Simulation summary

amorphous InGaZnO4 of low density (4.75 g/cm³), O atom (bonded to 2 In and 1 Ga; to 1 In, 1 Ga and 1 Zn without the defect; 3.49 Å from the defect) at interstitial H (charge +1; as a hydroxyl; nearest metals Ga at 2.5 Å, Ga at 2.7 Å, In at 2.8 Å, Ga at 3.3 Å and Ga at 3.9 Å) by r2SCAN (remark: not checked against measurements; a learned potential made the glass; includes a lasting rearrangement of the glass; without the cell's charged background, about 0.2 eV higher per unit of positive charge; with the core hole its sign may differ) -> initial-state O 1s binding-energy shift (relative to its element's mean in the defect-free film) -0.04 eV, initial-state O 1s binding-energy shift (relative to the same atom without the defect) -0.04 eV
PhSH adsorbed on bare Co(0001), coverage 1.19 × 10¹⁴ cm⁻², molecular state by r2SCAN+rVV10 (remark: at best metastable, as a reacted form is lower in r2SCAN+rVV10) -> net Bader charge on the adsorbate -0.80 e, work function change on adsorption -1.62 eV, magnitude of the adsorbate's Hirshfeld spin moment 0.33 μB
the reaction CH2OH* → HCHO* + H* on Rh(211) by harmonic transition-state theory on RPBE//rev-vdW-DF2 -> log10 of the forward rate constant in s⁻¹ (200 °C) 7.4, log10 of the forward rate constant in s⁻¹ (300 °C) 8.3, log10 of the forward rate constant in s⁻¹ (400 °C) 9.0, log10 of the backward rate constant in s⁻¹ (300 °C, per site at unit coverages) 4.6
vapor-phase conversion of HfI4 and AlH3 into HfHI3 and AlH2I by exchange of ligands by collision-limit rate theory on r2SCAN-D4//ωB97X-D3(BJ) (remark: not checked against measurements; no saddle was found, and the real rate may be far lower) -> log10 of an upper bound on the rate constant in cm³ molecule⁻¹ s⁻¹ (100 °C, high-pressure limit) -13.0, log10 of an upper bound on the rate constant in cm³ molecule⁻¹ s⁻¹ (200 °C, high-pressure limit) -11.8, log10 of an upper bound on the rate constant in cm³ molecule⁻¹ s⁻¹ (300 °C, high-pressure limit) -10.9, log10 of an upper bound on the rate constant in cm³ molecule⁻¹ s⁻¹ (400 °C, high-pressure limit) -10.3
the gas-phase dissociative ionization e⁻ + NHBr2 → NBr2⁺ + H + 2 e⁻ by r2SCAN-D4//ωB97X-D3(BJ) (remark: not checked against measurements) -> thermochemical threshold energy at 0 K 12.76 eV
orthorhombic Pca2_1 Hf0.5Zr0.5O2:Sc (6.25% of cation sites) with compensating vacancies on 1.56% and additional uncompensated vacancies on 1.56% of the O sites, unstressed, one Hf15Zr15Sc2O62 SQS, uniform polarization inversion, SA-type oxygen displacement across the cation planes, Pbcm structure on the path by PBEsol (remark: the same calculation in r2SCAN+rVV10 missed its lab check; real films switch at far lower fields) -> intrinsic coercive field from the path's steepest slope (forward) 17.3 MV/cm, intrinsic coercive field from the path's steepest slope (backward) 16.6 MV/cm
Y/Nb co-doped tetragonal ZrO2 (P42/nmc) with 12.5% Y and 12.5% Nb on the cation sites, cell and ions relaxed to zero stress, single Zr24Y4Nb4O64 SQS cell by HSE06 (remark: the same calculation in r2SCAN+rVV10 missed its lab check) -> mean static permittivity (at fixed strain) 36.2, lowest principal static permittivity (at fixed strain) 22.8, middle principal static permittivity (at fixed strain) 42.3, highest principal static permittivity (at fixed strain) 43.5
rearrangement of Ti(NH2)Br2* into Ti(HBr)(NH)Br* on the N/Ti termination of TiN(100) by RPBE//rev-vdW-DF2 (remark: this method puts whole depositions too far uphill) -> reaction energy (each species adsorbed separately) 2.25 eV